With HSE06 on r²SCAN geometries, we obtain for an O atom (bonded to 3 In and 1 Zn; 2.64 Å from the defect) at an O vacancy (charge 0; the missing O was bonded to 3 In and 1 Zn; nearest metals Zn at 1.6 Å, In at 2.0 Å, In at 2.3 Å, In at 2.5 Å and Zn at 3.0 Å) in InGaZnO₄ in the amorphous state (remark: such values missed their lab check; a learned potential made the glass) a quadrupole coupling C_Q of ¹⁷O of 1.85 MHz. Calculations on zinc blende AlN with Ga on 83.3% of the cation sites (stress-free, one quasi-random Ga40Al8N48 cell) with r²SCAN+rVV10 yield a volume per cation site of 22.30 Å³. With r²SCAN-D4//ωB97X-D3(BJ), we obtain for the gas-phase dissociation SiH(SH) → Si(SH) + H (remark: not checked against measurements) a bond dissociation energy at 0 K of 3.05 eV. Calculations on the gas-phase dissociative electron attachment e⁻ + SnMe2(SiH3) → SnMe2 + SiH3⁻ with ωB97M-V//ωB97X-D3(BJ) (remark: not checked against measurements) yield a thermochemical threshold energy at 0 K of 0.20 eV. Calculations on K adatom on free-standing graphene with a divacancy (at its final position after adsorption) with r²SCAN+rVV10 yield a Bader charge of K of 0.89 e, a Hirshfeld moment of K of 0.00 μB, a net spin moment of 0 μB and a shortest K-C distance of 2.92 Å. Calculations on (Zn, Si)-codoped w-AlN with Zn on 8.33% and Si on 8.33% of cation sites ((0001)-oriented film at -2% biaxial strain, single Al₄₀Zn₄Si₄N₄₈ special quasirandom structure, monodomain) with PBEsol (remark: not checked against measurements) yield an elastic constant C11 of 403 GPa, an elastic constant C12 of 163 GPa, an elastic constant C13 of 111 GPa, an elastic constant C33 of 407 GPa and an elastic constant C44 of 98 GPa. With r²SCAN, we obtain for threefold-coordinated Ge atom bonded to two Ge and one O, close to the Al₂O₃/Ge(001) interface (0.3 Å into the Ge from interface 2, the lower (001) face of Ge against Al2O3, total charge 0, reaction: Ge• + HF → Ge-F + H) (remark: one path at one site in one model; the released atom ends up bonded, not free; the start was held apart, and is no minimum; a doubtful saddle; no saddle lies above both ends; only H's modes are counted; not checked against measurements) a zero-point correction to the forward barrier (with hydrogen) of 0.000 eV, a zero-point correction to the forward barrier (with deuterium) of 0.000 eV, a zero-point correction to the reverse barrier (with hydrogen) of -0.036 eV, a zero-point correction to the reverse barrier (with deuterium) of -0.026 eV, a zero-point correction to the reaction energy (with hydrogen) of 0.036 eV and a zero-point correction to the reaction energy (with deuterium) of 0.026 eV. Calculations on the (111) face of PtSi in Pnma, No. 62 (outer planes as cut: Si/Pt/Si/Si at depths of 0.0/0.3/0.4/0.5 Å, axes: 5.7 × 3.6 × 6.0 Å) with RPBE//rev-vdW-DF2 (remark: not checked against measurements) yield a surface energy (at mid-range chemical potentials) of 1.1 J/m2. With r²SCAN+rVV10, we obtain for the reaction MoCl5 → MoCl4* + Cl* at a full inhibitor layer of HCOOH (bound by HCOOH → CHO2* + ½ H2; 5.6 per nm²) on bare (100) face of TiN (1.78 nm² supercell) (remark: not checked against measurements; a product has no bond to the surface, and might desorb) a reaction energy (from the separated reactants to the adsorbed products) of 0.15 eV. Calculations on an ordered monolayer of the amine C10H6F17N (R-NH2 → RNH2*, R = 1H,1H,2H,2H-perfluorodecyl) on bare W(110) surface (molecules packed at 3.54 per nm², 1 to a cell) with rev-vdW-DF2 yield a number of gauche bonds in the tails of 0 per cell, a mean number of bonds to the surface of 1 per molecule and a bond length from the molecule's N to the surface's W of 2.30 Å. With optB88-vdW//rev-vdW-DF2, we obtain for MoO₂Br₂* → MoO₂Br* + Br* on Mo(110) precovered with 14.3 Zn/nm² (surface cell area 1.12 nm²) (remark: the same calculation in rev-vdW-DF2 missed its lab check on clean surfaces' barriers; the barrier may be far too high, as the path may not begin at the reactant's lowest pose; DFT didn't follow the whole path) an activation barrier from the adsorbed reactant of 0.48 eV and an energy of the transition state relative to the gas-phase reactant of -0.97 eV. With r²SCAN+rVV10, we obtain for borazine adsorbed on α-cristobalite SiO2(101) with 4.9 single silanols per nm² (coverage 0.61 per nm², intact) a deformation energy of the surface of 0.08 eV, a deformation energy of the adsorbate of 0.02 eV, an interaction energy of the deformed adsorbate and surface of -0.65 eV and a nonlocal dispersion term of the adsorption energy of -0.25 eV. Calculations on the gas-phase dissociative ionization e⁻ + Si(NMe2)3(NEtMe) → Si(NMe2)3 + NEtMe⁺ (rearranged) + 2 e⁻ with B2GP-PLYP-D3(BJ)//ωB97X-D3(BJ) (remark: not checked against measurements) yield a thermochemical threshold energy at 0 K of 9.37 eV. Calculations on the reaction Si-N + H2O → Si-OH + H-N of one molecule with one Si-N bond in hydrogenated amorphous silicon carbonitride (SiCN:H) with 39% H (modelled as Si36N22C28H54) (mean over 3 typical bonds) with PBE0-D3(BJ) on r²SCAN+rVV10 geometries (remark: barely checked against measurements; the glass is a bond-switching model; probably about 0.2 eV too low, to judge by coupled cluster on molecules; at some sites the attacked bond doesn't fully break) yield a transition-state energy (relative to the free gas and the empty glass) of 1.65 eV and an activation barrier (from the molecule's lowest state beside the bond) of 1.99 eV. Calculations on MoO2Cl2 adsorbed on a full inhibitor layer of aniline (bound by aniline + OH* → C6H6N* + H2O; 4.2 per nm²) on a-HfO₂ with an OH site density of 6.7 sites/nm² (A = 1.19 nm², P = 10 Pa) with transition-state theory on optB88-vdW//r²SCAN+rVV10 (remark: not checked against measurements; one patch of a glass that a learned potential made; with estimated vibrations) yield a log10 of the equilibrium fractional coverage by the intact molecule, ignoring reactions (400 °C) of -9.0. With PBE0-D3(BJ)//ωB97X-D3(BJ), we obtain for the reactant complex of the gas-phase addition Ta((CH3)3CN)(N(CH3)2)3 + NH3 → Ta((CH3)3CNH)(N(CH3)2)3(NH2) (total electron spin 0) (remark: not checked against measurements) an enthalpy at 298 K relative to the separated reactants of -26.8 kJ/mol. With rev-vdW-DF2, we obtain for the reaction BC* → B* + C* on Si-terminated MnP-type RhSi(011) (axes b < a < c) (remark: this method missed its lab check; only an estimate, as no saddle converged) an activation barrier from the adsorbed reactant of 1.90 eV. With optB88-vdW//rev-vdW-DF2, we obtain for Ru(0001) with adsorbed RuCl₄ (remark: the same calculation in rev-vdW-DF2 missed its lab check) an adsorption energy (negative if bound) of -6.04 eV and a formation energy (against Ru(s), HCl(g) and H2(g)) of -4.41 eV. With HSE06 (relaxed in HSE06) + transition-state theory with r²SCAN prefactors, we obtain for interstitial H in amorphous In-Ga-Zn oxide (In:Ga:Zn = 2:1:2) (remark: a learned potential made the glass; the activation energy is too high, to judge by measurements) a standard deviation over samples of the activation energy of the defect's diffusivity (charge +1, 100 to 400 °C) of 0.20 eV. With transition-state theory on r²SCAN+rVV10, we obtain for the reaction Ru(dmbd)(CO)2* + H2 → Ru(dmbd)(CO)2(H2) (which leaves the surface) on amorphous Si3N4 with 4.3 NH2 and 4.3 NH per nm², carrying the product of Ru(dmbd)(CO)3 → Ru(dmbd)(CO)2* + CO (A = 1.16 nm², P = 10 Pa) (remark: not checked against measurements; its edge-sharing tetrahedra may be unusually reactive; one patch of a glass that a learned potential made; the slab has a lower form) a log10 of the rate constant of desorption of the gaseous product in s⁻¹ (250 °C) of 12.4 and a log10 of the reaction probability per collision (250 °C) of -10.1. With r²SCAN-D4/SMD//B3LYP-D4, we obtain for the aqueous cleavage of the Zn-O bond of Zn(OH)(H2O)2-OZn(OH)(H2O)2 (a cluster model of an oxide of In, Ga, Zn or Sn, such as IGZO or ITO) by HF2⁻ with NH4⁺ (3 further explicit waters, etchant at 1 mol/L, its parts already together, a path on which the metal first binds the new group) (remark: this method missed its lab check; the metal has fewer neighbors than in many solids, so may react far more easily than its film; the metal may hold too few waters; ωB97M-V's barriers on metals are below measured ones; forms with a further bridge, which can be much lower, were left out) a Gibbs energy barrier at 25 °C (largest rise from the reactants or any minimum reached first, even off the path) of 36.5 kJ/mol and a log10 of the Eyring rate per bond in s⁻¹ (25 °C, 1 mol/L of preassociated etchant) of 6.4. Calculations on Ru on W's site beside a vacancy of S in free-standing monolayer 2H-WS2 with r²SCAN+rVV10 yield a most stable charge with Fermi level in mid gap of 0.00 e. With ωB97X-D3(BJ), we obtain for gaseous GaMe2(hfac)⁺ (doublet, cation of: (hexafluoroacetylacetonato)dimethylgallium) a Hirshfeld charge on the Ga atom of 0.63 e, a least positive Hirshfeld charge on one methyl ligand of 0.05 e, a most positive Hirshfeld charge on one methyl ligand of 0.26 e, a Hirshfeld charge on the hexafluoroacetylacetonato ligand of 0.06 e, a Hirshfeld spin population on the Ga atom of 0.13 and a lowest Hirshfeld spin population on one methyl ligand of 0.12. Calculations on the electron-induced dipolar dissociation of gaseous GeHCl into Cl⁻ and GeH⁺ with B2GP-PLYP-D3(BJ)//ωB97X-D3(BJ) (remark: not checked against measurements) yield a thermochemical threshold energy at 0 K of 8.22 eV. With r²SCAN+rVV10//rev-vdW-DF2, we obtain for SiI adsorbed on Si-terminated tetragonal MoSi2(112) precovered with 7.3 Si per nm² (1.24 nm² cell) (remark: the same calculation in rev-vdW-DF2 missed its lab check on clean surfaces; the surface itself rearranges; the layer rearranges into a lower form than its reference; an adsorbed state may be short-lived; the search may have missed a lower arrangement of the layer) a formation energy (against SiH4(g), HI(g) and H2(g)) of -0.81 eV and a change in adsorption energy from the clean surface (positive if weaker) of 0.43 eV. Calculations on a Hf atom (bonded to 6 O at 2.07 to 2.45 Å and 1 C at 2.12 Å; bonded to the added C; 2.8 Å into the orthorhombic Hf0.5Zr0.5O2 from the electrode's outer plane that the polarization points towards) at interstitial C (1.4 Å outside the electrode's outer plane that the polarization points towards) in a stack of orthorhombic Hf0.5Zr0.5O2 between TiN(111) electrodes with 5.6 more O per nm² with LAK ΔSCF on r²SCAN geometries (remark: atoms' shifts narrowly missed their lab check; one small model of the interface; the oxide has a head-to-head domain wall; includes a wider rearrangement of the stack; a final state screened by an electron from the metal, up to 1 eV under the poorly screened one; the oxide's binding energies are probably too high) yield a difference of the Hf 4f binding energy from that of gaseous HfF4 (the solid's counted from the Fermi level, and the gas's from the vacuum level) of -8.80 eV. With LDA, we obtain for the rutile polymorph of TiO₂ ((101) film strained 50% of the way to the lattice of WO2, space group P1, the ideal rutile cell's axes, single domain at 0 K and fixed strain) (remark: the same calculation in r2SCAN+rVV10 missed its lab check; undoped rutile TiO2 comes out much too soft) a lowest principal static permittivity of 140, a middle principal static permittivity of 232 and a highest principal static permittivity of 600. With PBEsol ΔSCF on r²SCAN geometries, we obtain for a complex of fluorine on the oxygen site and fluorine at an interstitial site in monoclinic ZrO₂ (charge 0, on the O site with 3 Zr at 2.05 to 2.16 Å, atom: F with 3 Zr at 2.20 to 2.35 Å, 1 F at 2.24 Å and 5 O at 2.39 to 2.63 Å, part of the defect) (remark: such values missed their lab check, which had only other elements) a core-level F 1s binding-energy shift (relative to F on O's site at charge +1) of -0.98 eV. With rev-vdW-DF2//r²SCAN+rVV10, we obtain for InCl3 adsorbed on Si(100)-(2×1), with one OH and one H on each dimer, and every OH on the same side of the row (coverage 0.85 per nm², intact) (remark: not checked against measurements; counts from the monomer, though the vapour can be largely dimers) an adsorption energy (negative if bound) of -1.31 eV. With HSE06 on r²SCAN geometries, we obtain for the γ-line for a rigid shift of 1/2[1-10] on the (111) plane of AlAs in F-43m, No. 216 (slip between the closely spaced atomic planes (glide set)) (remark: not checked against measurements) a unstable stacking fault energy (relaxed only along the normal) of 3991 mJ/m². Calculations on a vacancy of Al in wurtzite AlN in P63mc (charge -1, spin 1, about Cs symmetry, nucleus: Al with 4 N at 1.87 to 1.90 Å, 1.87 Å from the atom with the most spin) with PBEsol on HSE06 geometries (remark: the isotropic part lacks core polarization) yield an isotropic ²⁷Al hyperfine coupling a of -9.85 MHz and an axial ²⁷Al hyperfine coupling b (A∥ = a + 2b) of 0.40 MHz. With RPBE ΔSCF on r²SCAN+rVV10 geometries, we obtain for a Cl atom (bonded to Ti, and to Al of the surface; one of 2 alike) of intact adsorbed TiCl4 on clean Al(111) surface (θ = 0.91 nm⁻²) (remark: not checked against measurements) a core-level Cl 2p3/2 binding-energy shift (relative to Cl bonded to Ti in gaseous TiCl4, after adding the adsorbate-free surface's work function) of -3.12 eV.